compound  system  theory  remark  result
amorphous indium gallium zinc oxide with an atomic ratio of In:Ga:Zn = 2:1:3  O atom (bonded to 4 Zn; 2.84 Å from the defect) at an O vacancy holding one H (charge -1; as H on metal; the missing O was bonded to 1 In and 2 Zn; nearest metals Zn at 1.2 Å, In at 1.8 Å, Zn at 2.0 Å, Zn at 3.2 Å and Zn at 3.3 Å)  r²SCAN  such values missed their lab check; a learned potential made the glass; it may ionize in a larger cell; metals trap two of the electrons, and in HSE06 such forms are almost never as stable as charge +1  quadrupole coupling C_Q of ¹⁷O 1.33 MHz; field-gradient asymmetry η 0.48
amorphous In-Zn-O with In:Zn = 1:5  Zn atom (bonded to 4 O; 2.55 Å from the defect) at interstitial H (charge +1; as a hydroxyl; nearest metals Zn at 2.4 Å, Zn at 2.5 Å, Zn at 2.5 Å, Zn at 2.6 Å and In at 2.7 Å)  r²SCAN  not checked against measurements; a learned potential made the glass; without the cell's charged background, about 0.2 eV higher per unit of positive charge; with the core hole its sign may differ  initial-state Zn 1s binding-energy shift (relative to its element's mean in the defect-free film) 0.15 eV; initial-state Zn 1s binding-energy shift (relative to the same atom without the defect) -0.07 eV